Q: What does HSE06 give for Cu2Zn3SiS6 in P31m, No. 157?
A: The net spin moment is 0.00 Bohr magnetons per atom.

Q: What does HSE06 give for K2ZnS2 in Ibam, No. 72?
A: The net spin moment is 0.00 Bohr magnetons per atom.

Task: estimate the r2SCAN result for Hg2CdZnS4 in I-42m, No. 121.
Answer: net spin moment 0.00 Bohr magnetons per atom

Task: estimate the r2SCAN result for GaZrSe in P4/nmm, No. 129.
Answer: net spin moment 0.00 Bohr magnetons per atom

Task: estimate the r2SCAN result for Ba15V32O77(AsO3)2(SeO3)15 in Pm, No. 6.
Answer: net spin moment 0.00 Bohr magnetons per atom

Q: What does r2SCAN+U give for LiMg7GeV15O32 in Cm, No. 8?
A: The net spin moment is 0.00 Bohr magnetons per atom.

Q: What does r2SCAN give for LiMgGeSe3 in P-31m?
A: The net spin moment is 0.00 Bohr magnetons per atom.

Task: estimate the HSEsol result for Pb2YSbO6 in R3.
Answer: net spin moment 0.00 Bohr magnetons per atom

Q: What does r2SCAN give for NiZr4Te8 in P-3m1, No. 164?
A: The net spin moment is 0.00 Bohr magnetons per atom.

Task: estimate the r2SCAN result for CaHgMo2O8 in I-4, No. 82.
Answer: net spin moment 0.00 Bohr magnetons per atom

Q: What does HSE06 give for β-MoO3?
A: The net spin moment is 0.00 Bohr magnetons per atom.

Task: estimate the r2SCAN result for Tl2MgO4 in P4122, No. 91.
Answer: net spin moment 0.00 Bohr magnetons per atom

Task: estimate the optB86b-vdW result for ZrP2Se6 in R3, No. 146.
Answer: net spin moment 0.00 Bohr magnetons per atom

Q: What does r2SCAN+rVV10 give for SiC2H4F4 in P-1?
A: The net spin moment is 0.00 Bohr magnetons per atom.

Q: What does r2SCAN give for Pa3P4 in I-43d, No. 220?
A: The net spin moment is 0.00 Bohr magnetons per atom.

Q: What does r2SCAN give for Ni5GaAs in P4/mmm?
A: The net spin moment is 0.00 Bohr magnetons per atom.

Q: What does HSE06 give for ordered Ga0.5Al0.5N in P3m1, No. 156?
A: The net spin moment is 0.00 Bohr magnetons per atom.

Q: What does r2SCAN give for Co2Ga4O9 in C2/m, No. 12?
A: The net spin moment is 0.00 Bohr magnetons per atom.

Q: What does r2SCAN give for NaGdO2 in R-3m?
A: The net spin moment is 0.00 Bohr magnetons per atom.

Task: estimate the PBEsol result for Ni3Be2 in R-3m, No. 166.
Answer: net spin moment 0.00 Bohr magnetons per atom

Q: What does r2SCAN give for WGa4 in Im-3m, No. 229?
A: The net spin moment is 0.00 Bohr magnetons per atom.

Task: estimate the r2SCAN+rVV10 result for Ru3Rh3Pt4Ge2 in P3m1, No. 156 (remark: the magnetic order is undecided).
Answer: net spin moment 0.17 Bohr magnetons per atom

Task: estimate the r2SCAN+rVV10 result for ZnBe3Se4 in Pmn21, No. 31.
Answer: net spin moment 0.00 Bohr magnetons per atom

Q: What does r2SCAN give for WPd3 in P63/mmc, No. 194?
A: The net spin moment is 0.00 Bohr magnetons per atom.